Calculated properties

Within HSE06 (relaxed in HSE06), F interstitial in low-density amorphous InGaZnO₄ (5.53 g/cm³) (site where it relaxes to a fluoride ion in the -1 charge state, F coordinated to Zn (2.00 Å) and In (2.06 Å), Fermi level at the CBM, relative to ½F₂) (remark: a learned potential made the glass; not checked against measurements; one site in one model) is found to have an E_f (q = -1) of -3.92 eV. The band of the torsion of SiH bonded to Si (mixed with the bend of H bonded to two Si; one mode per cell) at the reacting site after the step SiH2Cl* → SiH* + HCl(g) (at two bonded surface atoms (Si-SiH2Cl and Si-H)) on Si(110) slab with H atoms on the remaining surface sites (1.3 nm² per periodic cell) was studied in r²SCAN+rVV10 (remark: not checked against measurements; the product may have lower forms), where its per-cell infrared absorption intensity for light polarized normal to the surface equals 1.2 km/mol. The reaction H2(g) + Cl* → H* + HCl(g) (exchange with a surface group; the molecule's H atom bonds to the surface group's Cl atom, and the rest of the molecule stays on the surface) at a surface In atom at the trench's edge on otherwise clean InAs(001)-β2(2×4) surface (adjacent As-H group, surface supercell of 2.96 nm²) was studied in r²SCAN+rVV10, where its zero-point vibrational energy (ZPVE) correction to the barrier height, measured from the adsorbed state equals -0.02 eV, its ΔE_ZPE of the TS with respect to the separated reactants equals 0.04 eV, its ZPE shift of the initial-state adsorption energy (before reaction) equals 0.06 eV and its zero-point energy correction to the reaction energy from the separated reactants to the separated products equals 0.04 eV. COH* → OH* + C* on Al-terminated Ni₂Al₃(101̄1) was studied in rev-vdW-DF2, where its transition-state C–O bond length for the bond being broken equals 1.81 Å, its transition-state imaginary-mode wavenumber with immobile slab atoms, sign dropped equals 304 cm^-1, its q_Bader(ads) at the TS equals -2.65 e and its ZPVE correction to the forward barrier height equals -0.02 eV. Within HSE06-D3(BJ)//r²SCAN+rVV10, the ligand transfer O* + COF2 → O-COF* + F*, which hands F to a top Al atom (originally bonded to 3 O) on bare α-Al2O3(0001) (1.37 nm² cell) (remark: not checked against measurements; a barrierless path may exist; a higher saddle may lie on the way; the saddle covers only a later part of the step) is found to have an Ea from the adsorbed state of 0.40 eV and a saddle-point energy relative to the separated reactants of -0.80 eV. Within r²SCAN+rVV10, a surface F atom (bonded to Al; 0.1 Å below the adsorbate-free surface's top heavy atom; one of 2 alike) beside reacted SiH2Cl2 (split into ClH2Si (on Al and F) and Cl (on Al)) on F-covered AlN(0001) (3 F per 4 topmost Al) (surface concentration Γ = 1.00 nm⁻²) (remark: the slab has an unscreened polarization field; other products may be lower) is found to have an interatomic distance between bonded F and Al atoms of 1.67 Å. a shorted capacitor of tetragonal (P4mm) BaTiO3 (001) between Pt(001) electrodes (17 cation planes thick, ending in TiO2, fcc Pt strained to fit the film, abrupt single-domain model, with Nb in place of all the outermost cations at its top interface, polarized toward the top interface, reached by spontaneous reversal from the opposite polarity, planes counted from the interface that the polarization points away from) was studied in r²SCAN+rVV10 (remark: not checked against measurements), where its local cation–anion polar displacement normal to the interface at cation plane 1 equals 0.06 Å, its local cation–anion polar displacement normal to the interface at cation plane 2 equals 0.14 Å, its local cation–anion polar displacement normal to the interface at cation plane 3 equals 0.15 Å, its local cation–anion polar displacement normal to the interface at cation plane 4 equals 0.14 Å, its local cation–anion polar displacement normal to the interface at cation plane 5 equals 0.15 Å and its local cation–anion polar displacement normal to the interface at cation plane 6 equals 0.14 Å. Within r²SCAN-D4//ωB97X-D3(BJ), the gas-phase dissociative electron attachment e⁻ + TePhCl → TeCl + Ph⁻ (remark: not checked against measurements) is found to have a thermodynamic threshold energy at 0 K of 1.64 eV. An N atom (bonded to 2 C and Hf, and to Si of the surface) of intact adsorbed HfCp(NMe2)3 on a-SiO₂ (4.1 F/nm²) (surface concentration Γ = 0.69 nm⁻²) was studied in PBEsol ΔSCF on r²SCAN+rVV10 geometries (remark: not checked against measurements; one small patch, and a learned potential made the glass; the surface is metastable, as it has a lower form), where its nitrogen 1s core-electron binding-energy shift relative to N bonded to 2 C and Hf in gaseous HfCp(NMe2)3, averaged over 3 such atoms equals 2.01 eV. Within DD-RSH-CAM, a Mn atom occupying a Hf lattice site in HfZrO₄ [P1̄, no. 2] (ordered phase of the alloy) (remark: less sure for a partly filled d or f shell; this method missed its lab check) is found to have a (1+/0) charge transition level above the VBM of 1.43 eV, a (1+/0) charge transition level below the CBM of 5.10 eV, a (0/1-) charge transition level above the VBM of 1.77 eV, a (0/1-) charge transition level below the CBM of 4.76 eV, a (1-/2-) charge transition level above the VBM of 2.98 eV and a (1-/2-) charge transition level below the CBM of 3.54 eV. Within DD-r²SCAN, a Rh interstitial in m-HfO₂ (charge-state-specific ground-state geometry) (remark: not checked against measurements) is found to have a defect relaxation volume in charge state +2 at EF = E_VBM of 8.5 Å3 and a relaxation volume in charge state +2 with the Fermi level at the conduction band minimum of 11.0 Å3. an O vacancy in an m-HfO₂(001) stack contacted on both sides by Ti₃AlC(001) electrodes (N = 7.5×10¹³ cm⁻², m-HfO₂ site coordinated to 4 Hf, 4.1 Å from the electrode's outermost plane at interface 1) was studied in DFT (r2SCAN) (remark: one site in one model), where its number of electrons transferred from the defect to the electrode (Bader) equals -0.08 and its shortest Hf–Hf interatomic distance across the vacancy equals 3.37 Å. Within r²SCAN on HSE06 geometries, the Ga-Ga pair (Ga_{Ge}–Ga_{Ge}) in tetragonal GeO₂ (charge 0, spin 1, about Cs symmetry, nucleus: O with 3 Ge at 1.89 to 1.90 Å, 2.61 Å from the atom with the most spin, mean of 2 alike) (remark: in a test radical the isotropic part was over 25% off the all-electron value) is found to have an isotropic ¹⁷O hyperfine constant A_iso of -3.08 MHz and a ¹⁷O dipolar hyperfine coupling T (A∥ = a_iso + 2T) of -3.75 MHz. Within DFT (r2SCAN), the Sn-Be pair (Sn_{Ga}–Be_{Ga}) in wurtzite GaN (charge 0, atom: N with 1 Be at 1.86 Å, 2 Ga at 1.95 Å and 1 Sn at 2.03 Å, 1.9 Å from the defect) is found to have a ground-state partial charge on nitrogen from Bader analysis of -1.68 e and a defect-induced change in the Bader charge on nitrogen of -0.07 e. Within TASK on r²SCAN+rVV10 geometries, HfS2 (P-3m1) with Br on 2.08% of the S sites (6.2×10²⁰ cm⁻³) (bulk layered crystal, periodic array of neutral dopants, at the undoped r2SCAN+rVV10 lattice, no spin-orbit coupling) (remark: not checked against measurements) is found to have a folding-corrected band slope dE/dk at the Fermi surface relative to the undoped band's of 0.96, a fraction of spectral weight remaining in the unfolded band at the Fermi surface (FS) of 86 %, a relative Br weight in the band's Fermi-surface states of 0.2 % and a projected weight of the undoped band on the atom to be replaced, at the Fermi surface of 0.4 %. the reaction HCOOH* → HCO* + OH* on Ru(0001) precovered with 3.1 Me-amd per nm² (1.59 nm² cell, Me-amd: N,N'-dimethylacetamidinate) was studied in harmonic transition-state theory on optB88-vdW//rev-vdW-DF2 (remark: the same calculation in rev-vdW-DF2 missed its lab check on clean surfaces' barriers; any barrier to entering the layer is left out), where its log10 of the reactive sticking coefficient at 300 °C, neglecting site blocking by the layer equals -4.5. Within RPBE ΔSCF on r²SCAN+rVV10 geometries, a Si atom (in C3H9Si; bonded to 3 C, and to Pt of the surface) of reacted SiHMe3 (split into C3H9Si (on Pt) and H (on Pt)) on bare (111)-oriented platinum surface (surface concentration Γ = 0.94 nm⁻²) (remark: not checked against measurements; other products may be lower) is found to have a core-level Si 2p3/2 binding-energy shift (relative to Si bonded to H and 3 C in gaseous SiHMe3, after adding the adsorbate-free surface's work function) of -1.20 eV. A Si atom occupying an Y lattice site in cubic Y₂O₃ (Y site with 6 O ligands, mean bond length 2.28 Å, net spin moment 0 μB when the charge is -1 and 1 μB when it is -2, metastable geometry at charge -1) was studied in DD-r²SCAN (remark: it has rearranged away from the named sites; the host also self-traps holes; such values missed their lab check), where its emission FWHM at 0 K for hole capture in charge state -2 equals 0.52 eV. Within HSE06-D3(BJ)//r²SCAN+rVV10 with a ωB97M-V cluster correction, the etch step (*Ge)(*GeH)2Ge• + BCl3(g) → (*Ge)(*GeH)2GeCl + BCl2(g) (the dangling bond taking Cl from BCl3) on Ge(110):H (1 H per top Ge) (A_cell = 1.36 nm²) (remark: r2SCAN+rVV10 missed its lab check on barriers; semilocal DFT tends to lower or remove radicals' barriers; the product is barely a minimum) is found to have a ΔE‡_rev (adsorbed products → TS) of 0.04 eV. Within TASK on r²SCAN+rVV10 geometries, a shorted capacitor of polar (Pca21) ZrO2 (001) between W(110) electrodes (8 cation planes thick, bcc W strained to fit the film, abrupt single-domain model, polarization counted from cubic fluorite, with 1/2 H added for each outermost cation at its top interface, polarized toward the top interface) (remark: not checked against measurements) is found to have an out-of-plane electric field in the film (negative when opposite to the polarization) of 0.9 MV/cm. C at the Σ13 (510)[001] symmetric tilt grain boundary in bcc W (interstitial, 3.91 solute atoms per nm²) was studied in PBEsol + Landauer transport (remark: the same calculation in r2SCAN missed its lab check on pure metals' clean boundaries; may not be converged), where its segregation-induced change in GB specific resistance equals 0.566 fΩ m², its ASR (area-specific resistance) equals 1.32 fΩ m², its mean electron reflectivity equals 55.9 % and its specific Landauer conductance (per unit area) equals 0.4231 ×10¹⁵ S/m². gaseous C(OH)2 (name: dihydroxocarbon) was studied in G0W0@ωB97X-D3(BJ)//ωB97X-D3(BJ), where its binding energy of occupied level 1, counted from the highest, with levels of like energy grouped equals 9.9 eV, its binding energy of occupied level 2, counted from the highest, with levels of like energy grouped equals 13.1 eV, its binding energy of occupied level 3, counted from the highest, with levels of like energy grouped equals 15.8 eV, its binding energy of occupied level 4, counted from the highest, with levels of like energy grouped equals 15.8 eV, its binding energy of occupied level 5, counted from the highest, with levels of like energy grouped equals 17.4 eV and its binding energy of occupied level 6, counted from the highest, with levels of like energy grouped equals 18.1 eV. An O atom (bonded to 2 Ga and 1 Zn; 3.37 Å from the defect) at interstitial H (charge -1; as H on metal; nearest metals Zn at 1.7 Å, Ga at 1.7 Å, Zn at 2.6 Å, Ga at 3.2 Å and In at 3.3 Å) in In-Ga-Zn oxide (amorphous, 1:1:2 metal atomic ratio) was studied in HSE06 on r²SCAN geometries (remark: such values missed their lab check; a learned potential made the glass; usually not the lowest form at this charge; includes a lasting rearrangement of the glass), where its ¹⁷O NMR quadrupolar coupling parameter C_Q equals 5.58 MHz. the reaction Al(CH2CHCH2)I* → Al(CH2CHCH2)* + I* on Al-terminated NiAl(100) was studied in optB88-vdW//rev-vdW-DF2 (remark: the same calculation in rev-vdW-DF2 missed its lab check), where its activation energy from the adsorbed reactant equals 0.06 eV.